Simulation summary

formula  system  method  remark  segregation energy from its most stable site in bulk Mo (negative if bound) (most stable site) [eV]
Sn at the Σ9 (114)[1-10] symmetric tilt boundary in body-centred cubic Mo  1.19 solutes per nm² of boundary  RPBE  the same calculation in r2SCAN missed its lab check  -1.23